According to r²SCAN+rVV10 with independent particles and HSE06's gap, at long wavelengths, Cd2WS4Cl2 (space group C222) has an independent-particle birefringence Δn in the long-wavelength limit of 0.075 and a zero-frequency IPA refractive index n(0) of 2.29.
According to r²SCAN with independent particles and HSE06's gap, at long wavelengths, LiSr4B3N6 (space group Im-3m) has an independent-particle birefringence Δn in the long-wavelength limit of 0.000 and a zero-frequency IPA refractive index n(0) of 1.98.